When SrSiO3 in Pm-3m is calculated with DFT-LDA, the computed electronic band gap is 3.06 eV.
We ran N12 on Ta<sub>3</sub>Si in No. 139 (at the lattice parameters of Zr<sub>3</sub>Si) and found that its density of states N(E) averaged over approximately E<sub>F</sub> ± 0.2 eV is 1.358 states/eV per atom and its average v<sub>F</sub> is 2.233 10⁵ m/s.
When Ni<sub>5</sub>Sn in No. 12 is calculated with HSE06 hybrid DFT, the Debye characteristic temperature from elastic data is 374.1 K.
We ran DFT (PBEsol) on MoCu<sub>3</sub> in No. 123 and found that its ab-plane electron-phonon resistivity at 300 K is 7.094 μΩ-cm, its EPC constant λ is 0.369 and its electron MFP at 300 K is 11.48 nm.